Calculated properties

With r2SCAN+rVV10, we obtain for the reaction O-Zr(NEtMe)3* → O-Zr(NEtMe)(NMeCHMe)* + HNEtMe (hydrogen transfer between ligands; following O-H* + Zr(NEtMe)4 → O-Zr(NEtMe)3* + HNEtMe; the grafted Zr is bonded to one O and one OH of the surface) on α-cristobalite SiO₂(101) with a single-silanol surface concentration of 4.9 × 10¹⁴ cm⁻² (simulation box cross-sectional area: 1.63 nm2) a highest occupied level of the slab (before the step, relative to vacuum) of -4.76 eV, a lowest unoccupied level of the slab (before the step, relative to vacuum) of -1.18 eV and a change in the cell's outward dipole (at the transition state, from the surface before the step) of -0.03 e Å.

Calculations on the reaction O-H* + Zr(NEtMe)4 → O-Zr(NEtMe)3* + HNEtMe (first ligand exchange) on non-crystalline InGaZnO₄ bearing 6.9 surface OH groups per nm² (simulation box cross-sectional area: 1.16 nm2) with r2SCAN+rVV10 (remark: one patch of a glass that a learned potential made) yield a highest occupied level of the slab (before the step, relative to vacuum) of -5.86 eV and a lowest unoccupied level of the slab (before the step, relative to vacuum) of -4.00 eV.